Simulation summary

one-shot HSE06 on r²SCAN+rVV10 orbitals and geometries run on isolated slab with 8 metal-atom layers built from bulk ferroelectric Pca21 HfO2 in the (101) orientation, 1×2 slab, polar c axis, OH⁻ and H⁺ adsorbed on the positive and negative faces respectively, 1 of each per 73 Å² cell (remark: not checked against measurements) finished: bulk energy of the parent phase with respect to monoclinic P21/c bulk = 71.9 meV per cation
B2GP-PLYP-D3(BJ)//ωB97X-D3(BJ) run on gaseous LiF, name: lithium fluoride finished: adiabatic electron affinity EA_ad = 0.36 eV
rev-vdW-DF2 run on MoOF3(ads) → MoOF2(ads) + F(ads) on the Mo(111) surface (remark: this method puts whole depositions too far uphill) finished: ΔE_rxn (species adsorbed separately) = -0.53 eV
r²SCAN+rVV10 run on bilayer of α-In2Se3-type Ga2Se3 (fourfold side down) in AbBcA CaAbC stacking, registry given bottom first, anions in caps (remark: rough, as the fitted sliding curve is poor) finished: frequency of the shearing vibration between rigid layers = 11.6 cm^-1
PBE0-D3(BJ)/SMD//B3LYP-D4 with 12 explicit outer waters run on the aqueous equilibrium [VO2(OH)2]⁻ ⇌ [VO3(OH)]²⁻ + H⁺ (remark: the same calculation in ωB97M-V/SMD missed its lab check; the method's mean absolute error on like measurements is 2.2 log units) finished: ionisation constant pKa at 25 °C = 7.2
transition-state theory on RPBE//r²SCAN+rVV10 run on Si(100)-(2×1), with one Cl on each dimer atom, etch step (*Ge)2SiCl2 + HCl(g) → (*Ge)SiCl3 + *GeH (HCl breaking the Si-Ge back bond; once the site has reacted with 1 Cl2; Ge in place of three of the site's Si neighbours), 1.18 nm² cell (remark: r2SCAN+rVV10 missed its lab check on barriers; a lower path may exist; includes the strain of a crowded layer) finished: base-10 logarithm of the forward rate per unoccupied site in s⁻¹, from the gas at 1 Torr, 25 °C = -36.6, base-10 logarithm of the forward rate per unoccupied site in s⁻¹, from the gas at 1 Torr, 250 °C = -19.9, base-10 logarithm of the forward rate per unoccupied site in s⁻¹, from the gas at 1 Torr, 600 °C = -10.9
a collision-limit estimate on ωB97M-V//PBE0-D3(BJ) run on the gas-phase reaction SiF3(OtBu) → SiF3 + OtBu (remark: not checked against measurements) finished: upper bound on log10(k∞/s⁻¹) at 200 °C = -39.8, upper bound on log10(k∞/s⁻¹) at 300 °C = -29.4, upper bound on log10(k∞/s⁻¹) at 400 °C = -22.2
ωB97M-V//ωB97X-D3(BJ) run on gaseous AsCl2(SH), name: dichloro(sulfanyl)arsine finished: ΔE for cation relaxation from the neutral equilibrium structure = -0.32 eV
LAK on r²SCAN geometries run on amorphous Ga2O3, O atom (bonded to 3 Ga; 3.10 Å from the defect) at interstitial H (charge -1; as a hydroxyl; nearest metals Ga at 2.4 Å, Ga at 2.4 Å, Ga at 2.8 Å, Ga at 3.2 Å and Ga at 3.4 Å) (remark: such values missed their lab check; a learned potential made the glass; metals trap two of the electrons, and in HSE06 such forms are almost never as stable as charge +1; includes a lasting rearrangement of the glass) finished: NQCC C_Q for ¹⁷O = 3.79 MHz
optB88-vdW//rev-vdW-DF2 run on reaction Ir(acac)2* → Ir(acac)* + acac* on Al/Ir-terminated IrAl(110), acac: acetylacetonate (remark: the same calculation in rev-vdW-DF2 missed its lab check; DFT didn't follow the whole path) finished: Ea from the adsorbed reactant = 1.59 eV
r²SCAN on r²SCAN+rVV10 geometries run on a-SiO2 functionalized with OH at 4.1 groups/nm², C atom (in a molecule with no bond to the surface; bonded to 3 H and Hf; C-Hf 2.27 Å) of intact adsorbed HfCp2Me2, coverage 0.69 × 10¹⁴ cm⁻² (remark: one small patch, and a learned potential made the glass; the surface is metastable, as it has a lower form) finished: ground-state Bader charge of C = -0.49 e, Bader charge on core-ionised C, counting the hole's positive charge = -1.25 e, adsorbate Bader electron gain in the core-hole state (overstates charge transfer) = 0.06
scalar-relativistic r²SCAN run on Cl + Pd system (two neutral atoms in free space), lowest-energy state found, zero impact parameter, as a function of c.m. collision energy (remark: not checked against measurements) finished: distance of closest approach r0 at E = 1 eV = 1.692 Å, distance of closest approach r0 at E = 3 eV = 1.619 Å, distance of closest approach r0 at E = 10 eV = 1.465 Å, distance of closest approach r0 at E = 30 eV = 1.262 Å, distance of closest approach r0 at E = 100 eV = 1.011 Å, distance of closest approach r0 at E = 300 eV = 0.795 Å
r²SCAN+rVV10 run on fluorinated rutile SnO2 (110) facet with 9.3 × 10¹⁴ F atoms/cm², reaction Sn(acac)* + 3 F* → Sn vacancy + SnF3(acac)(g) at a top Sn atom (originally bonded to 5 O and 1 F), A = 1.29 nm² per surface cell (remark: not checked against measurements; sensitive to the slab's thickness) finished: E_des of the etch product = 5.40 eV
HSE06 on r²SCAN geometries run on amorphous InGaZnO4 of low density (5.24 g/cm³), Ga atom (neighbours O at 1.92, 1.93, 2.03 and 2.15 Å; H at 1.59 Å; nearest metal Zn at 2.95 Å; 1.59 Å from the defect) at an O vacancy holding two H (charge 0; as two H on metals; the missing O was bonded to 2 Ga and 1 Zn; nearest metals Ga at 1.9 Å, Zn at 2.1 Å, Ga at 2.2 Å, In at 3.4 Å and Ga at 3.7 Å) (remark: such values missed their lab check; a learned potential made the glass; the sign means little, as η is near 1) finished: ⁷¹Ga quadrupolar coupling constant C_Q = 14.9 MHz, quadrupole asymmetry parameter η = 0.94
PW6B95-D3(BJ)//ωB97X-D3(BJ) run on intermediate of the gas-phase ligand exchange WH2Cp2 + AlCl3 → WH2CpCl + AlCpCl2, S = 0, new bonds formed and old bonds not yet broken (remark: not checked against measurements) finished: enthalpy change from the free reactants at 298 K = 19.7 kJ/mol
optB88-vdW//r²SCAN+rVV10 run on pristine Cu(111), reaction C2H5S* → C2H5* + S* at a full inhibitor layer of ethanethiol (bound by EtSH → C2H5S* + ½ H2; 6.1 per nm²), slab cell with a surface area of 1.48 nm² (remark: r2SCAN+rVV10 missed its lab check on layers' densities and losses; the products may lie far above their lowest places) finished: E_rxn, adsorbed final state = 0.44 eV
DFT (PBEsol) run on β-Si3N4(0001) with 6.0 NH2/nm² and 6.0 NH/nm², band of the N-H stretch of NH bonded to two Si (one mode per cell) at the reacting site before the step N-HfCl3* + NH3 → N-HfCl2(NH2)* + HCl (earlier: HfCl4 binds at N-H and loses Cl as HCl), A_cell = 1.5 nm² (remark: such values missed their lab check in r2SCAN+rVV10) finished: vibrational frequency in the harmonic approximation = 3383 cm^-1
DFT (r2SCAN) run on amorphous In-Ga-Zn oxide (In:Ga:Zn = 3:2:1), O atom (bonded to 2 In, 1 Ga and 1 Zn at 1.86 to 2.44 Å), defect-free, quenched sample 2 (remark: such values missed their lab check; a learned potential made the glass) finished: NQCC C_Q for ¹⁷O = -3.73 MHz, quadrupole asymmetry parameter η = 0.20
r²SCAN ΔSCF on HSE06 geometries run on amorphous HfO2 on amorphous Al2O3, Hf atom (bonded to 7 O at 2.04 to 2.61 Å; 3.4 Å into the amorphous HfO2 from the interface) in a stack (remark: atoms' shifts narrowly missed their lab check; one small model of the interface; the frozen core made Hf's shifts 21% too large in test molecules) finished: Hf 4f XPS peak shift towards higher binding energy from the average position inside the amorphous HfO2 = 0.27 eV
ωB97M-V//ωB97X-D3(BJ) run on gaseous Al(NH2)3, name: triamidoaluminium (remark: not checked against measurements) finished: AIE = 8.99 eV
r²SCAN+rVV10 run on pristine Ru(0001), reaction HfCl4 → HfCl3* + Cl* at a full inhibitor layer of bis(dimethylamino)dimethylsilane (bound by SiMe2(NMe2)2 → SiC6H17N2* + ½ H2; 1.9 per nm²), slab cell with a surface area of 1.57 nm² (remark: an unconfirmed saddle; the inhibitors move aside, over an unknown barrier) finished: partial charge of the reacting Hf atom at the transition state from Bader analysis = 1.99 e, partial charge of the reacting Cl atom at the transition state from Bader analysis = -0.54 e
RPBE on rescaled r²SCAN geometries run on iridium(IV) oxide (No. 136), F in an interstitial position, most favorable position, F surrounded by 2 Ir and 6 O atoms, supplied by HF decomposition with H2 evolution (remark: not checked against measurements) finished: heat of solution without zero-point correction = 5.05 eV, solution energy including r2SCAN zero-point energy = 5.02 eV
PBEsol (partly with r²SCAN force constants) + T-matrix and Boltzmann transport run on zinc-blende Ge0.5Si0.5, Zn in an interstitial position, ordered structure, neutral defects at 1 × 10²⁰ cm⁻³, 300 K, RTA (remark: the same calculation in r2SCAN missed its lab check; from a small supercell, whose images affect the defect strongly; the real, disordered material conducts heat much less well) finished: vibrational frequency below which modes carry 50% of the phonon heat flux = 1.3 THz, phonon mean free path at 50% cumulative thermal conductivity = 860 nm
r²SCAN+rVV10//rev-vdW-DF2 run on reaction 13/3 Al(CH3)3(g) + TiI4(g) + 13/2 H2(g) → Al3Ti(s) + 4/3 AlI3(g) + 13 CH4(g) (remark: this method missed its lab check, putting depositions too far uphill) finished: electronic energy change of the reaction, ΔE = -10.22 eV, reaction free energy at 200 °C with each gas at 1 bar = -9.35 eV, reaction free energy at 300 °C with each gas at 1 bar = -9.39 eV, reaction free energy at 400 °C with each gas at 1 bar = -9.39 eV